Simulation summary

monoclinic Ni2Mn3O8 (C2/m), (100)-oriented surface by DFT-r2SCAN → E_ads of CO (r2SCAN) -0.77 eV, E_ads of H2O (r2SCAN) -0.95 eV, r2SCAN adsorption energy difference (CO minus H2O) 0.18 eV